DFT results

When Ag₂WSe₄ (I-42m, no. 121) is calculated with a thermal average over PBEsol's bands (fitted to HSE06's, with spin-orbit coupling), the conduction-band conductivity mass m*_σ based on HSE06 band energies is 0.582 m_e.

We ran a thermal average over PBEsol's bands (fitted to HSE06's) on Sr₃Ga₂As₄ (C2/c, no. 15) (carriers: electrons) and found that its conduction-band conductivity mass m*_σ based on HSE06 band energies is 0.383 m_e.